Calculated properties

compound	space group	case	theory	remark	lowest optical phonon at the zone centre (negative if imaginary) [cm⁻¹]
NbTaInC	P-3m1	-	PBEsol	-	61.80
Cd2Pt6Si	C2/m	-	PET-OMat-S (machine-learned potential)	-	48.33
RbTaBr3	P6_3/mmc	-	PET-OMat-S (machine-learned potential)	-	-132.9
Co5Hg	Cmmm	-	PBEsol	-	93.05
C14H10In2Cl4O4	P-1	on the lattice of C14H10Al2Cl4O4	r²SCAN+D3(BJ)	-	41.44
Be2Si2NAs3	C2	-	SevenNet-l3i5 (machine-learned potential)	-	116.3
CaMnPH	P6_3mc	-	MACE-MPA-0 (machine-learned potential)	not the ground state	82.55
CdHg5S2Te4	P3m1	-	r2SCAN	-	13.12
Na2TlBr3	Immm	-	PET-OMat-S (machine-learned potential)	-	23.27
NaIn3	Pm-3m	-	WC	-	63.58
K2CAs2	C2/m	-	MACE-MPA-0 (machine-learned potential)	-	22.13
C50H60N4S2	P-1	at 4 GPa	PET-OMat-S+D3(BJ) (machine-learned potential)	-	43.71
MgAu8	I4/mmm	-	MACE-MPA-0 (machine-learned potential)	-	53.04
Cu13Co2	C2/m	-	EAM (force field)	-	102.4
ZrAg2Ga	Fm-3m	-	SOGGA	-	117.4
C28H16S2	P2_1/c	at 1.5 GPa	rVV10	-	16.72
SrTiIrAl	F-43m	-	PET-OMat-S (machine-learned potential)	-	104.8
Nb4Fe4Ru4Al3Ga	P-43m	-	PET-OMat-S (machine-learned potential)	-	147.3
Zr3TaGa2C2	P-3m1	-	PET-OMat-S (machine-learned potential)	-	35.66
Cd3Hg4SSe6	Cm	-	Stillinger-Weber (force field)	-	45.65
Al3In3Se2S4	P1	-	PET-OMAD-S (machine-learned potential)	-	23.37
Ti4MoSe8	C2/m	-	PET-OMat-S (machine-learned potential)	-	94.74
titanium disulfide (TiS2)	-	freestanding sheet, +3% biaxial strain in its plane	PBEsol	-	120.0
InCuO	R-3m	-	MACE-MPA-0 (machine-learned potential)	doubtful: it relaxed to a cell whose proportions differ from the given one's by over 8%	-66.96
ZnRhSi2	Pmmn	-	PBEsol	-	81.90
ZrPdPtTl	F-43m	-	SevenNet-0 (machine-learned potential)	-	48.49
γ-TiAl	P4/mmm	-	LDA	-	272.5
Ca2LaPt2PdGe3	Amm2	-	PBEsol	-	63.77
MnNi6Cd	P4/mmm	-	SevenNet-l3i5 (machine-learned potential)	-	108.1
Ba2OsN2	I4/mmm	-	PET-OMat-S (machine-learned potential)	-	74.81
HfAu5	Cmmm	-	PBEsol	-	60.07
Ag2MgSnSe2Te2	C2	-	PBEsol	-	30.44